MgO, Ti(Mg), in its lowest form at each charge by DD-r2SCAN (remark: the supercell may bias an open shell's anisotropy; not checked against measurements) => P_min (q = +1, E_F at VBM), lowest principal value of the elastic dipole tensor P_ij (P > 0 for expansion) 1.4 eV, second-largest principal value of the elastic dipole tensor P_ij at q = +1 with the Fermi level at the valence band edge (positive sign for expansion) 3.3 eV, maximum principal elastic dipole, charge +1, E_F − E_VBM = 0 (positive for expansion) 3.3 eV
gas-phase reaction Ru(tBu-amd)2(CO)2 + NH3 → Ru(NH2)(tBu-amd)(CO)2 + HtBu-amd, tBu-amd: N,N'-di-tert-butylacetamidinato by r2SCAN-D4//PBE0-D3(BJ) (remark: not checked against measurements; the saddle lies below the separated products; the barrier from the reactants' complex may be much higher) => single-step enthalpy barrier at 298 K from separated reactants 55.8 kJ mol⁻¹
dissociation of gaseous Sn(OH)3 into Sn(OH)2 and OH by r2SCAN-D4//ωB97X-D3(BJ) (remark: not checked against measurements) => bond cleavage energy at 0 K 1.88 eV
SiHCl2 coadsorbed with a pre-existing acetylacetonate adlayer (1.9 acac per nm²) on a Ni/Si-terminated NiSi(111) slab, 1.54 nm² cell, acac: acetylacetonate by rev-vdW-DF2 => net atoms-in-molecules (AIM) charge of the adsorbate -0.27 e, change in work function due to adsorption 0.27 eV, largest harmonic frequency of the adsorbed species 2160 cm⁻¹
the reaction SiI2OH* → SiI2* + OH* on Si-terminated tetragonal WSi2(112) by harmonic transition-state theory on RPBE//rev-vdW-DF2 (remark: no saddle, as the path falls straight to the products) => log10 of the forward rate constant in s⁻¹ at 200 °C 11.5, log10 of the forward rate constant in s⁻¹ at 300 °C 11.6, log10 of the forward rate constant in s⁻¹ at 400 °C 11.7
clean Cu(100), ordered monolayer of the amine C18H39N (R-NH2 → RNH2*, R = octadecyl), 4.51 molecules per nm², 2 per cell by rev-vdW-DF2 (remark: this kind of calculation missed its lab check; such changes were mostly too negative) => work function shift ΔΦ on coating -2.66 eV
hydroxylated (-111) face of monoclinic-phase HfO2 bearing 2.3 terminal and 2.3 bridging OH groups per square nanometer, Hf atom (in Cl2Hf; bonded to 2 Cl, and to 2 O of the surface) of the adsorbed product of the step O-H* + O-HfCl3* → (O)2HfCl2* + HCl (earlier: HfCl4 binds at O-H and loses Cl as HCl), coverage 0.76 per nm² by r2SCAN ΔSCF on r2SCAN+rVV10 geometries (remark: not checked against measurements; the product may have lower forms; less sure for a transition metal in a compound) => Hf 4f7/2 core-level shift with respect to Hf bound to 4 Cl atoms in gaseous HfCl4 -2.53 eV, Hf 4f7/2 BE shift, initial-state part (reference: Hf bonded to 4 Cl in gas-phase HfCl4) -1.54 eV, core-hole screening part of the Hf 4f7/2 CLS relative to Hf coordinated to 4 Cl in an isolated HfCl4 molecule -0.99 eV
amorphous In-Ga-Zn-O (In:Ga:Zn = 2:1:2), Zn atom (bonded to 4 O; 3.49 Å from the defect) at an O vacancy holding two H (charge +2; as one H on metal and a hydroxyl; the missing O was bonded to 1 In, 1 Ga and 2 Zn; nearest metals Zn at 1.8 Å, Zn at 2.0 Å, Ga at 2.2 Å, In at 2.9 Å and Zn at 3.3 Å) by DFT-r2SCAN (remark: such values missed their lab check; a learned potential made the glass; the sign means little, as η is near 1) => C_Q(⁶⁷Zn) -27.4 MHz, η (EFG) 0.97
bare Ru(0001), methoxo(methyl)bis(methylcyclopentadienyl)hafnium adsorbed on a full inhibitor layer of aniline (bound by aniline → C6H6N* + ½ H2; 1.9 per nm²), less one molecule per cell,, 1.57 nm² cell by transition-state theory on optB88-vdW//r2SCAN+rVV10 (remark: not checked against measurements; with estimated vibrations) => molecular desorption activation energy from the local Arrhenius slope at 250 °C 1.52 eV, log10 of the rate constant for non-dissociative desorption in s⁻¹ at 150 °C 3.3, log10 of the rate constant for non-dissociative desorption in s⁻¹ at 250 °C 6.8, log10 of the rate constant for non-dissociative desorption in s⁻¹ at 350 °C 9.1
dissociation of adsorbed SiI3 into SiI2* and I* on Si-terminated C54 TiSi2(111) by rev-vdW-DF2 (remark: not checked against measurements) => reaction energy with each species adsorbed separately -0.21 eV
amorphous SiOCN with 11 at.% H (Si40O40N18C10H14 model), reaction Si-N + HCl → Si-Cl + H-N of one molecule with one Si-N bond, mean over 3 typical bonds by rev-vdW-DF2 on r2SCAN+rVV10 geometries (remark: barely checked against measurements; the glass is a bond-switching model; probably about 0.2 eV too low, to judge by coupled cluster on molecules; many such bonds gave no path; at some sites the attacked bond doesn't fully break) => saddle-point energy (isolated molecule + pristine glass taken as zero) 1.44 eV, barrier height from the molecule's lowest-energy configuration adjacent to the bond 1.40 eV
rutile TiO2 with 2 Nd for Ti and 1 O vacancy in 16 formula units, lowest arrangement found, stress-free, space group P1, the ideal rutile cell's axes a ≤ b, single domain at 0 K and fixed strain by r2SCAN+rVV10 with PBEsol's Born charges and ε∞ (remark: this method missed its lab check; the rutile cell is partly reconstructed; the rutile cell can't hold a distortion that may lower it; the cell is polar, so this may be a frozen ferroelectric's response; undoped rutile TiO2 comes out much too soft) => large-signal permittivity along c over ±1 MV/cm 122, change in c-axis polarization on applying 1 MV/cm along c with the stiffer polarity 8.11 μC/cm², stored energy density at 1 MV/cm along c (stiffer field polarity) 3.92 J/cm³, electric polarisation induced by a 1 MV/cm field in the more polarisable sense of the c axis 13.33 μC/cm², W_st at 1 MV/cm (field along the softer of ±c) 7.31 J/cm³
w-Zn0.67Mg0.33O:Be with Be at 8.33% of cation sites, stress-free, one quasi-random Zn28Mg16Be4O48 cell, uniform polarization reversal through the layered hexagonal structure by r2SCAN+rVV10 => average anion displacement relative to the cations 1.183 angstrom, mean effective charge of an anion over its switching displacement -2.00 e
an adatom of Cl on free-standing monolayer SnSe (puckered) by rev-vdW-DF2 (remark: its spin or shape changed in this method; such values missed their lab check) => (1-/1+) CTL above the VBM 0.07 eV, (1-/1+) CTL below the CBM 0.94 eV, vacuum-aligned ε(+1/-1) -4.46 eV
isolated neutral Xe–Xe atom pair, lowest electronic state found, relative to the separate atoms by scalar-relativistic LDA (remark: the same calculation in r2SCAN missed its lab check on noble gases' repulsion below 80 eV) => interatomic potential at 2.4 Å 5.070 eV, interatomic potential at 2.6 Å 2.747 eV, interatomic potential at 2.8 Å 1.430 eV, interatomic potential at 3 Å 0.699 eV, interatomic potential at 3.25 Å 0.244 eV, interatomic potential at 3.5 Å 0.050 eV
CHOH* on Cl-precovered Mo(110), 8.9 Cl nm⁻², 1.12 nm² cell by rev-vdW-DF2 (remark: this method missed its lab check on clean surfaces) => reaction energy to form it from the gases CH4, H2O and H2 2.21 eV
HfZrO4 in Cmmm, orthorhombic, Gd(Hf), with the pure elements as reservoirs by rev-vdW-DF2 with HSE06 band edges (remark: the guest's 4f shell is frozen; not checked against measurements) => formation energy with the Fermi level at midgap 1.27 eV, stable charge state q at midgap E_F -1 e
SiH(NMe2)3 adsorbed on AlN(0001), with NH2 on three in four of the top Al atoms and NH3 on the rest, coverage 1.00 per nm², intact by r2SCAN+rVV10 (remark: the slab has an unscreened polarization field) => shortest nonbonded H···H distance between adsorbate and surface 2.16 angstrom, largest Si-H bond length change, adsorbed minus free molecule -0.010 angstrom
CH3C(O)OOH + Si(GeH3)3(OSiH3) reaction yielding CH3COOH + Si(GeH3)2(OGeH3)(OSiH3) in water, undissociated molecules at 1 mol/L in pure water, no explicit solvent by LC-ωPBE-D3(BJ)/SMD//B3LYP-D4 (remark: checked against only a few measurements) => ΔG_rxn at 25 °C -444.5 kJ mol⁻¹
gas-phase reaction TeMe(CF3) → TeMe + CF3 by r2SCAN-D4//PBE0-D3(BJ) (remark: spin-orbit coupling is treated only roughly) => DH_298 (bond dissociation enthalpy) 202.9 kJ mol⁻¹
O vacancy with added H and F near the interface of amorphous Al2O3 on bixbyite In2O3(001), 0.1 Å into the amorphous Al2O3 from interface 1 by DFT-r2SCAN (remark: one site in one model; shallow levels aren't counted) => energetically favored defect charge across the full bandgap of bixbyite In2O3 2 e
ionization of [Sb(C2O4)(OH)(H2O)] in water to its conjugate base [Sb(C2O4)(OH)2]⁻ and H⁺, ligand, in any protonation state: oxalate by ωB97M-V/SMD//B3LYP-D4 with 12 explicit outer waters plus a DLPNO-CCSD(T) correction found without them (remark: the same calculation in ωB97M-V/SMD missed its lab check; the method's mean absolute error on like measurements is 1.9 log units) => pKa value at 25 °C 3.9
metathesis reaction SiCl4 + SiH4 → SiHCl3 + SiH3Cl in the gas phase by PBE0-D3(BJ)//ωB97X-D3(BJ) (remark: not checked against measurements) => enthalpy of reaction at 298 K 0.6 kJ mol⁻¹
an O vacancy near the interface of amorphous Al2O3 on ZnO(11-20), 0.5 Å into the amorphous Al2O3 from interface 1, total charge 0, reaction: the O vacancy + H2 → 2 H on its cations by DFT-r2SCAN (remark: one path at one site in one model; the products have a lower arrangement; only H's modes are counted; not checked against measurements) => forward-barrier shift from zero-point motion with hydrogen -0.125 eV, ZPE correction to E_a,fwd with D in place of H -0.088 eV, change in reverse barrier height due to zero-point energy, H case -0.118 eV, ZPE correction to the reverse activation energy (D) -0.083 eV, ZPE(final state) − ZPE(initial state), H isotope -0.007 eV, zero-point energy contribution to ΔE of reaction, with deuterium -0.005 eV